{"compound": "ScTeSe", "space_group": "Cmcm", "system": "(010) surface, 21.7 Å film", "method": "MACE-MPA-0 (machine-learned potential)", "surface energy [J/m²]": 0.40}
{"compound": "(10-10) hexagonal Au1 Ge2 In3 Sr3 surface", "space_group": "P-62m, hexagonal", "system": "t_film = 13.0 Å", "method": "DFT-HSE06", "work function [eV]": 2.83}